{"compound": "3C-silicon carbide", "space_group": "No. 216", "system": "vanadium atom occupying a silicon lattice site, 3C polytype, charge -1, spin 1, about Td symmetry", "method": "PBEsol on HSE06 geometries", "remark": "not a gapped ground state in this method", "total spin population on the C atoms [electrons]": 0.17, "total spin population on the Si atoms [electrons]": 0.66, "total spin population on the V atoms [electrons]": 1.17}